| Formula | Case | Method | Remark | Shortest bond from adsorbate Mg to surface O [angstrom] | Shortest bond from adsorbate C to surface Si [angstrom] | Largest Δr(Mg–C) upon adsorption [angstrom] | Maximum adsorption-induced C–C bond length change [angstrom] | Largest Δr(C–H) upon adsorption [angstrom] |
|---|---|---|---|---|---|---|---|---|
| MgCp2 adsorbed on dried amorphous SiO2, with strained, exposed Si and 1.4 free OH per nm² | coverage 0.69 per nm², intact | r²SCAN+rVV10 | partly dissociated, with a bond stretched by over 18%; one small patch, and a learned potential made the glass; the surface is metastable, as it has a lower form; at best metastable, as a reacted form is lower in r2SCAN+rVV10 | 1.97 | 1.95 | 1.146 | 0.065 | 0.017 |